First-principles data

r2SCAN+SOC gives holes in TaS3 (space group P21/m) (remark: The undoped crystal's own electrons and holes change the coefficient by 10 μV/K or more up to 10¹⁹ per cm³ at 300 K, up to 10²⁰ at 600 K and up to 10²⁰ at 900 K, and the second set's often at heavier doping and lower temperature too. Those values, of which some even have their sign reversed, hang on the gap, and on giving electrons and holes the same relaxation time. r2SCAN usually makes a gap too narrow. HSE06 gives these bands a gap of 0.49 eV) a Seebeck coefficient at 300 K (doping 1e+18 per cm³) of 97 μV/K, a Seebeck coefficient at 300 K (doping 1e+19 per cm³) of 360 μV/K, a Seebeck coefficient at 300 K (doping 1e+20 per cm³) of 223 μV/K and a Seebeck coefficient at 300 K (doping 1e+21 per cm³) of 67 μV/K.
r2SCAN+SOC predicts that hole carriers in ordered Cd₀.₅Zn₀.₅Te (space group P3m1) has a Seebeck coefficient at 300 K (doping 1e+18 per cm³) of 374 μV/K, a Seebeck coefficient at 300 K (doping 1e+19 per cm³) of 193 μV/K, a Seebeck coefficient at 300 K (doping 1e+20 per cm³) of 87 μV/K and a Seebeck coefficient at 300 K (doping 1e+21 per cm³) of 28 μV/K.